Formula, Space group, Case, Functional, Result, experiment
MoTaAlO6, P2_1/c, -, r²SCAN+rVV10, shear modulus of elasticity 117 GPa; tensile modulus 300 GPa, -
TaFeBa2O6, Fm-3m, "ion: H, by: interstitial, directions: 3", "a search for hops corrected in HSE06 (with a learned potential, which alone relaxed some or all structures)", HSE06 hydrogen interstitial migration energy for three-dimensional diffusion 0.67 eV, -
CdSiAsP, I2_12_12_1, -, HSE06, calculated minimum direct band gap 1.83 eV; calculated band gap including spin-orbit coupling 1.80 eV, -
GeSe2, P2_1/c, -, DD-RSH-CAM with spin-orbit coupling, calculated band gap 2.60 eV, "GeSe2 (amorphous): optical gap = 2.24 eV (298 K, approximate)"
Pt7OsRu8VSc15, Cm, -, r²SCAN, ΔH_f -0.93 eV/atom, -
ScMoP3O12, R-3, (01-12) surface plane, r²SCAN, surface formation energy 0.70 J/m^2, -
Hf3N4, Pnma, -, r²SCAN, shear modulus of elasticity 129 GPa; tensile modulus 329 GPa, -
AlNiPt2, I4/mmm, (312) surface plane, r²SCAN+rVV10, WF 4.81 eV, -
Zr4As5, P6_3/mmc, -, r²SCAN, ΔH_f -1.08 eV/atom, -
CaPb2ZnTe2O12, P-3, -, r²SCAN+rVV10, bulk elastic modulus 114 GPa, -
YAsF14B2, P2_1/m, -, r²SCAN, calculated minimum direct band gap 6.34 eV, -
Sr2BaAs2, P-3m1, -, RPBE, nitrogen adsorption energy calculated with the RPBE functional 1.53 eV, -